Computed values

| Compound | Space group | Case | experiment | Method | Remark | Result |
|---|---|---|---|---|---|---|
| trigonal Ga3Se2S | P3m1, #156 | +0.75% biaxial strain in the (0001) plane | - | DD-RSH-CAM | doubtful: the cell may not be fully relaxed | computed direct gap E_g,dir 1.921 eV |
| Ti3Si5C8 | P3m1 | on the lattice of Zr3Si5C8 | - | SCAN | - | computed direct gap E_g,dir 1.384 eV |
| C4H8N10O8 | P-1 | at 6 GPa | - | PBEsol+D3(BJ) | - | computed direct gap E_g,dir 2.630 eV |
| monoclinic AgSeO3 | P21/m, #11 | - | - | GW (G0W0 from PBEsol) | - | computed direct gap E_g,dir 1.698 eV |
| Al2SSe2 | Cc | -0.5% uniaxial strain along [001] | - | DFT-HSE06 | - | computed direct gap E_g,dir 3.728 eV; hole eff. mass (directional harmonic avg.) 1.396 m_e; ΔE vs. the undeformed cell 0.151 meV atom⁻¹; uniaxial stress σ (positive in tension) -0.366 GPa |
| tetragonal CH4N2S | P-421m, #113 | - | - | DFT (LDA) | - | computed direct gap E_g,dir 3.814 eV |
| orthorhombic Ca2Ga2O5 | Ima2, #46 | +2.4% uniaxial strain along [010] | - | HSEsol | - | computed direct gap E_g,dir 3.679 eV; median ħω of optical transitions 10.66 eV |
| rhombohedral ordered AlP0.5As0.5 | R3m, #160 | -2.4% biaxial strain in the (10-10) plane | - | GW (G0W0 from r2SCAN) | - | computed direct gap E_g,dir 2.953 eV |
| tetragonal Cu2AuInTiSe4 | P-42m, #111 | - | - | DSH | - | computed direct gap E_g,dir 2.318 eV |
| monoclinic SnGe2SeTe2 | Cm, #8 | -1.5% uniaxial strain along [010] | - | HSE06@PBE | - | computed direct gap E_g,dir 0.719 eV |
| trigonal Zn5HgSe3Te3 | P3m1, #156 | +2.25% shear strain between [11-20] and [1-100] | - | B3LYP | - | computed direct gap E_g,dir 1.387 eV |
| orthorhombic CdMg2SSe2 | Imm2, #44 | - | - | DFT-HSE06 | - | computed direct gap E_g,dir 3.077 eV |
| triclinic C6H8I4Hg2N2 | P-1, #2 | - | - | DD-RSH-CAM | - | computed direct gap E_g,dir 4.560 eV |
| monoclinic FeSbTe | P21/c, #14 | - | - | DFT-HSE06 | - | computed direct gap E_g,dir 1.080 eV |
| M-Nb2O5 | - | -1% uniaxial strain along [110] | unstrained Nb2O5 (orthorhombic, Pbam): band gap 3.5 eV | DFT-HSE06 | - | computed direct gap E_g,dir 3.377 eV; ΔE vs. the undeformed cell 1.310 meV atom⁻¹; uniaxial stress σ (positive in tension) -3.043 GPa |
| monoclinic Ca2GaSe4 | P21/c, #14 | on the lattice of Ba2GaSe4 | - | TASK | - | computed direct gap E_g,dir 2.373 eV |
| hexagonal Bi2CuAgO4 | P-6m2, #187 | - | - | B3PW91 | - | computed direct gap E_g,dir 3.014 eV |
| orthorhombic LiSb3O4Br2 | Amm2, #38 | - | - | DFT-HSE06 | - | computed direct gap E_g,dir 3.470 eV; G_VRH 27.69 GPa; aggregate Young's modulus Y (VRH) 69.29 GPa; Poisson's ratio ν_H in the Hill approximation 0.251; longitudinal acoustic velocity (polycrystalline average) 3.850 km/s; transverse elastic wave velocity in the polycrystal 2.219 km/s |
| triclinic ordered PdTe0.5Se0.5S | P1, #1 | - | - | DFT-HSE06 | - | computed direct gap E_g,dir 1.512 eV |
| triclinic C6H16Cu2N2O12 | P-1, #2 | at 0.5 GPa | - | DD-RSH-CAM | - | computed direct gap E_g,dir 1.461 eV |
| orthorhombic C2H10N2Se5 | P21212, #18 | - | - | DFT (LDA) | - | computed direct gap E_g,dir 0.746 eV |
| In2PbMo2O8 | R-3m | - | - | DFT-HSE06 | - | computed direct gap E_g,dir 2.930 eV |
| double perovskite Ba2YSbO6 | Fm-3m | - | - | mBJ | - | computed direct gap E_g,dir 5.347 eV |
| monoclinic C13H10N4O5 | C2, #5 | +1.5% biaxial strain in the (010) plane | - | HISS | - | computed direct gap E_g,dir 3.494 eV |